ZnF2 (110), reaction Zn(hfac)* + F* + Hhfac(g) → Zn(hfac)2* + HF(g) at a top Zn atom (originally bonded to 5 F), 1.65 nm² cell
functional: rev-vdW-DF2//r2SCAN+rVV10
remark: not checked against measurements; a state may be metastable
reaction energy of ligand uptake: 0.77 eV

SnF4 (001), reaction Sn(hfac)3* + F* + Hhfac(g) → Sn(hfac)4* + HF(g) at a top Sn atom (originally bonded to 6 F), 1.65 nm² cell
functional: rev-vdW-DF2//r2SCAN+rVV10
remark: not checked against measurements; a state may be metastable; crowded by its periodic images
reaction energy of ligand uptake: 1.04 eV

CuCl2 (001), reaction CuH* + Cl* + H2(g) → CuH2* + HCl(g) at a top Cu atom (originally bonded to 4 Cl), 1.67 nm² cell
functional: r2SCAN+rVV10
remark: not checked against measurements; a lower magnetic state may exist; a state may be metastable; an electron also moves, which the equation doesn't show; electrons also move or pair; includes a rearrangement of the surface
reaction energy of ligand uptake: 0.31 eV

fluorinated wurtzite ZnO (10-10) surface with an F coverage of 11.9 nm⁻², reaction Zn* + F* + SiI4(g) → ZnI* + SiFI3(g) at a top Zn atom (originally bonded to 4 F and 1 O), 1.34 nm² cell
functional: rev-vdW-DF2//r2SCAN+rVV10
remark: not checked against measurements; the surface is metastable, as it has a lower form
reaction energy of ligand uptake: -1.34 eV

amorphous-phase HfF4, reaction Hf(PMe3)* + PMe3(g) → Hf(PMe3)2* at a top Hf atom (originally bonded to 6 F), 1.39 nm² cell
functional: rev-vdW-DF2//r2SCAN+rVV10
remark: not checked against measurements; a state may be metastable; one site of one small amorphous model
reaction energy of ligand uptake: -0.34 eV

YF3 (010), reaction Y* + pyridine(g) → Y(py)* (py = pyridine) at a top Y atom (originally bonded to 8 F), 1.66 nm² cell
functional: r2SCAN+rVV10
remark: not checked against measurements
reaction energy of ligand uptake: -1.16 eV

fluorinated β-Ga2O3 (010) surface with an F coverage of 11.6 nm⁻², reaction Ga(Me2amd)2* + F* + H(Me2amd)(g) → Ga(Me2amd)3* + HF(g) (Me2amd = N,N'-dimethylacetamidinate) at a top Ga atom (originally bonded to 3 F and 2 O), 1.37 nm² cell
functional: RPBE//r2SCAN+rVV10
remark: not checked against measurements; a state is an ion pair, not a neutral adsorbed molecule; a state may be metastable; the surface is metastable, as it has a lower form
reaction energy of ligand uptake: 0.16 eV

beta-ZrF4 (-111), reaction Zr(CH3)* + F* + Al(CH3)3(g) → Zr(CH3)2* + AlF(CH3)2(g) at a top Zr atom (originally bonded to 6 F), 1.80 nm² cell
functional: r2SCAN+rVV10
remark: not checked against measurements
reaction energy of ligand uptake: 0.77 eV

InF3 (01-12), reaction In(OCH3)* + F* + CH3OH(g) → In(OCH3)2* + HF(g) at a top In atom (originally bonded to 6 F), 1.17 nm² cell
functional: HSE06-D3(BJ)//r2SCAN+rVV10
remark: not checked against measurements
reaction energy of ligand uptake: 0.21 eV

MgF2(110), reaction Mg* + F* + CH3OH(g) → Mg(OCH3)* + HF(g) at a top Mg atom (originally bonded to 5 F), 1.58 nm² cell
functional: rev-vdW-DF2//r2SCAN+rVV10
remark: not checked against measurements
reaction energy of ligand uptake: 0.63 eV

HfF4(100) with one added HfF4 unit, reaction Hf(acac)2* + F* + Hacac(g) → Hf(acac)3* + HF(g) at the added Hf atom (originally bonded to 6 F), 1.52 nm² cell
functional: RPBE//r2SCAN+rVV10
remark: not checked against measurements; a state may be metastable; crowded by its periodic images
reaction energy of ligand uptake: 1.22 eV

LaF3(0001), reaction La(Me2amd)2* + F* + H(Me2amd)(g) → La(Me2amd)3* + HF(g) (Me2amd = N,N'-dimethylacetamidinate) at a top La atom (originally bonded to 9 F), 1.33 nm² cell
functional: HSE06-D3(BJ)//r2SCAN+rVV10
remark: not checked against measurements; a state may be metastable; crowded by its periodic images
reaction energy of ligand uptake: 1.98 eV

bare α-Al2O3(0001), reaction AlCl3* + CO(g) → AlCl3(CO)* at a top Al atom (originally bonded to 3 O), 1.37 nm² cell
functional: HSE06-D3(BJ)//r2SCAN+rVV10
remark: not checked against measurements; a state may be metastable
reaction energy of ligand uptake: 2.34 eV

AgCl (100), reaction Ag* + Cl* + HNMe2(g) → Ag(NMe2)* + HCl(g) at a top Ag atom (originally bonded to 4 Cl), 1.81 nm² cell
functional: rev-vdW-DF2//r2SCAN+rVV10
remark: not checked against measurements; includes a rearrangement of the surface; the whole slab distorted, so it may not be the real surface
reaction energy of ligand uptake: 1.14 eV

amorphous-phase AlOF, reaction AlH* + F* + H2(g) → AlH2* + HF(g) at a top Al atom (originally bonded to 4 F and 2 O), in a rebuilt form of the surface, 1.39 nm² cell
functional: ωB97M-V//r2SCAN+rVV10
remark: not checked against measurements; a state may be metastable; one site of one small amorphous model
reaction energy of ligand uptake: 2.15 eV

α-AlF3(01-12) plus one AlF3 unit, reaction Al(CH3)2* + F* + CH4(g) → Al(CH3)3* + HF(g) at the added Al atom (originally bonded to 5 F), 1.92 nm² cell
functional: RPBE//r2SCAN+rVV10
remark: not checked against measurements; a state may be metastable
reaction energy of ligand uptake: 2.84 eV

GaF3(01-12) at its fivefold site, reaction Ga(OCH3)2* + F* + Si(CH3)3(OCH3)(g) → Ga(OCH3)3* + SiF(CH3)3(g) at a top Ga atom (originally bonded to 5 F), 2.01 nm² cell
functional: ωB97M-V//r2SCAN+rVV10
remark: not checked against measurements; a state may be metastable
reaction energy of ligand uptake: -0.01 eV

amorphous HfO2 with 6.7 F per nm², reaction Hf(HCOO)2* + F* + HCOOH(g) → Hf(HCOO)3* + HF(g) at a top Hf atom (originally bonded to 5 F and 1 O), 1.19 nm² cell
functional: r2SCAN+rVV10
remark: not checked against measurements; a state may be metastable; one patch of a glass that a learned potential made; the surface is metastable, as it has a lower form
reaction energy of ligand uptake: 0.06 eV

clean SnO2(110) (rutile), reaction Sn(OCH3)3* + CH3OH(g) → Sn(OCH3)4* + H* (on O) at a top Sn atom (originally bonded to 5 O), 1.29 nm² cell
functional: r2SCAN+rVV10
remark: not checked against measurements; a state may be metastable; sensitive to the slab's thickness
reaction energy of ligand uptake: -0.97 eV

GaN(0001), with three Cl for every four top Ga atoms, reaction Ga(hfac)* + Cl* + Hhfac(g) → Ga(hfac)2* + HCl(g) at a top Ga atom (originally bonded to 3 N and 2 Cl), 1.05 nm² cell
functional: r2SCAN+rVV10
remark: not checked against measurements; a state may be metastable; crowded by its periodic images; the polar slab has an unscreened field
reaction energy of ligand uptake: 2.87 eV

clean bixbyite Y2O3(111), reaction Y(hfac)* + Hhfac(g) → Y(hfac)2* + H* (on O) at a top Y atom (originally bonded to 5 O), 1.94 nm² cell
functional: rev-vdW-DF2//r2SCAN+rVV10
remark: not checked against measurements; a state may be metastable
reaction energy of ligand uptake: -1.96 eV

clean bixbyite Sc2O3(111), reaction Sc(HCOO)2* + HCOOH(g) → Sc(HCOO)3* + H* (on O) at a top Sc atom (originally bonded to 5 O), 1.67 nm² cell
functional: rev-vdW-DF2//r2SCAN+rVV10
remark: not checked against measurements; a state may be metastable; the last uptake includes an O atom's return to its site
reaction energy of ligand uptake: -1.56 eV

CaF2(111), reaction Ca(acac)* + F* + Hacac(g) → Ca(acac)2* + HF(g) at a top Ca atom (originally bonded to 7 F), 1.52 nm² cell
functional: r2SCAN+rVV10
remark: not checked against measurements; crowded by its periodic images
reaction energy of ligand uptake: 0.36 eV

BaF2(111), reaction Ba* + F* + HI(g) → BaI* + HF(g) at a top Ba atom (originally bonded to 7 F), 1.48 nm² cell
functional: rev-vdW-DF2//r2SCAN+rVV10
remark: not checked against measurements
reaction energy of ligand uptake: -0.24 eV